{"compound": "rhombohedral Al1 Cd1 Sb1 Se1", "space_group": "R3m, rhombohedral", "system": "Os_Al defect", "method": "the study of a defect in HSE06 (with r²SCAN's lattice and size correction)", "defect's donor level by HSE06, below the conduction-band bottom [eV]": 0.32, "defect's deepest level by HSE06, from the nearer band edge [eV]": 0.32}